When the gas-phase dissociative electron attachment e⁻ + Zr(SiCl3)Cl3 → ZrCl3 + SiCl3⁻ is calculated with ωB97M-V//ωB97X-D3(BJ) (remark: not checked against measurements), the thermochemical threshold energy at 0 K is -0.57 eV.
We ran HSE06 on r2SCAN geometries on an O atom (bonded to 2 Ga and 2 Zn; 2.48 Å from the defect) (the lower in coupling of 2 such) at an O vacancy holding two H (charge 0; as two H on metals; the missing O was bonded to 1 Ga and 3 Zn; nearest metals Ga at 1.8 Å, Zn at 2.0 Å, Zn at 2.2 Å, Zn at 2.2 Å and Ga at 3.0 Å) in amorphous In-Ga-Zn oxide (In:Ga:Zn = 1:3:2) (remark: such values missed their lab check; a learned potential made the glass) and found that its quadrupole coupling C_Q of ¹⁷O is -3.88 MHz.
We ran PBEsol on the band of the Al-N stretch of NH2 bonded to Al (mixed with the rock of NH2 bonded to Al; motion of the slab's own bonds; the higher in wavenumber of 2 such; one mode per cell) at the reacting site before the step N-H* + Hf(NMe2)4 → N-Hf(NMe2)3* + HNMe2 on AlN(10-10) passivated with one NH2 group on every outermost Al and one H atom on every outermost N (0.9 nm² surface cell) (remark: not checked against measurements; rough, from few k-points) and found that its infrared intensity (per cell, summed over both in-plane directions) is 26 km/mol.
When N_O in sapphire (Al2O3) (charge -1, atom: O with 4 Al at 1.81 to 2.01 Å, 2.6 Å from the defect) is calculated with r2SCAN ΔSCF (remark: such values missed their lab check), the core-level O 1s binding-energy shift (relative to the perfect crystal) is -0.76 eV, the initial-state part of the O 1s shift (relative to the perfect crystal) is -0.73 eV and the final-state (screening) part of the O 1s shift (relative to the perfect crystal) is -0.03 eV.